Calculated properties

Task: estimate the r2SCAN meta-GGA result for the Σ5 (001) twist grain boundary in CsCl-type IrAl (remark: not checked against measurements).
Answer: ideal work of cleavage of the bulk crystal on the GB planes 6.39 J m⁻²